Task: estimate the r2SCAN with spin–orbit coupling result for holes in chalcopyrite ZnSiAs2 [I-42d, tetragonal].
Answer: Seebeck coefficient at 300 K and a carrier concentration of 1e+18 cm⁻³ 390 μV/K, Seebeck coefficient at 300 K and a carrier concentration of 1e+19 cm⁻³ 222 μV/K, Seebeck coefficient at 300 K and a carrier concentration of 1e+20 cm⁻³ 111 μV/K and Seebeck coefficient at 300 K and a carrier concentration of 1e+21 cm⁻³ 43 μV/K

Q: What does r2SCAN with spin–orbit coupling give for electrons in Cu3Mg2SbO6 [R-3c, rhombohedral]?
A: The Seebeck coefficient at 300 K and a carrier concentration of 1e+18 cm⁻³ is -441 μV/K, the Seebeck coefficient at 300 K and a carrier concentration of 1e+19 cm⁻³ is -247 μV/K, the Seebeck coefficient at 300 K and a carrier concentration of 1e+20 cm⁻³ is -91 μV/K and the Seebeck coefficient at 300 K and a carrier concentration of 1e+21 cm⁻³ is -18 μV/K.